Computed values

Experimentally, Si (diamond, Fd-3m) has a band gap of 1.14 eV.
Task: estimate the HSE06 result for 4H-Si in #194.
Answer: calculated electronic band gap 1.2 eV

Task: estimate the AM05 result for Cu2Ag2PF in #99 (at a pressure of 15 GPa).
Answer: DOS within ~0.2 eV of EF 0.236 states/eV per atom